DFT results

Crystal, Symmetry, System, Method, Remark, Conduction band minimum below the vacuum level [eV]
rhombohedral chromic chloride, "R-3, No. 148", "2D sheet, 1L", DFT (LDA), -, 4.83
Ga2AlAs3, P3m1, "(11-20) surface, 6.0 Å film", WC, -, 4.79
HfS4Sn, "C2/m, No. 12", "2D sheet, thickness of 2 layers", DFT-PBEsol, -, 6.29
rutile germanium(IV) oxide, "P42/mnm, No. 136", "(001) facet, thickness t = 7.2 Å", DFT-PBEsol, -, 6.46
AgCl, -, "(001) film, about 11 Å thick, with Na for the outermost Ag", PBE+D3, -, 3.02
MgSe2Zn, "P3m1, No. 156", "(11-20) facet, thickness t = 10.2 Å", HSE06@PBE, -, 3.34
BiInSe3, -, "gallium atom occupying an indium lattice site (Ga_{In}) in a sheet, -0.8% in-plane biaxial strain, 1 in 7 substituted", WC, doubtful, 4.96
AsIn3PSb, "Imm2, No. 44", "(100) facet, thickness t = 4.4 Å", vdW-DF-cx, -, 3.68